First-principles data

1. CoNiAlAs [Pmc2_1, orthorhombic]: LDA lowest Γ-point phonon frequency excluding acoustic modes (imaginary reported as negative) 121.8 cm⁻¹
2. ZrTiN2 [R-3m, rhombohedral], hafnium replacing zirconium (Hf_Zr), 25% Hf-doped: optB86b-vdW density of states within about 0.4 eV of the Fermi energy 0.368 states/eV per atom
3. TiSiO4 [Pmn21]: PBE cell length a 2.827 angstrom, b-axis lattice constant 8.981 angstrom, c-axis length 4.421 angstrom, mass per unit volume 4.141 g/cm3, mean nearest-neighbor separation 1.836 angstrom, smallest interatomic separation 1.797 angstrom
4. WMo2S6 [Cm], sheet, 1 layer: PBEsol computed direct band gap 1.836 eV
5. HfZrSi2 [P2_1/m, monoclinic], (100) facet, 10.6 Å thick film: PBE mean nearest-neighbor separation 2.623 angstrom, extent of the slab's atomic coordinates along the surface normal 9.097 angstrom, smallest interatomic separation 2.469 angstrom
6. ReO3-type tungsten trioxide, neutral oxygen monovacancy (V_O), 32 atoms per supercell: LDA average outward displacement of the defect's nearest neighbors 0.097 angstrom, largest atomic shift in the host crystal 0.097 angstrom
7. AuCu3-type YSn3, (111) facet, 13.4 Å thick film: PBEsol γ_surf 0.55 J/m2
8. Se2S [C2, monoclinic]: PBE+D3(BJ) (remark: doubtful) static dielectric constant 15.3
9. TiPBr [P3m1, trigonal]: PET-OMat-S+D3(BJ) (machine-learned potential) lowest Γ-point phonon frequency excluding acoustic modes (imaginary reported as negative) 110.4 cm⁻¹
10. Ta3NbC3 [R3m, rhombohedral], tin replacing tantalum (Sn_Ta) (site 1 of 3), 8.33% Sn-doped: PBEsol density of states within about 0.4 eV of the Fermi energy 0.346 states/eV per atom
11. Au3CuSn4 [C2/m, monoclinic]: PBEsol cell length a 13.04 angstrom, b-axis lattice constant 4.302 angstrom, c-axis length 7.413 angstrom, mass per unit volume 10.93 g/cm3, mean nearest-neighbor separation 2.711 angstrom, conventional unit-cell parameter β 124.4 degrees
12. Sr4As2O [I4/mmm, tetragonal]: PBE computed energy band gap 1.21 eV
13. HfZr2Se6 [P-31m, trigonal]: r2SCAN+rVV10 (remark: doubtful: it includes the strain energy of another functional's geometry) heat of formation -1.56 eV atom⁻¹
14. α-quartz SiO2 [P3121], (0001) surface, 11.0 Å film: PBE0@PBE ionization energy 10.17 eV; vs experiment: SiO2 (amorphous): ionisation energy = 9.4 eV
15. Sc3AlN4 [R-3m], (11-20) surface, 4.6 Å film: optB88-vdW (remark: doubtful: the gap is so narrow that the bands may be crossed or inverted) computed direct band gap 0.137 eV
16. La2ScTiO6 [I4/m]: MACE-MPA-0 (machine-learned potential) highest phonon frequency at q = 0 for the cell used in the calculation 621.7 cm⁻¹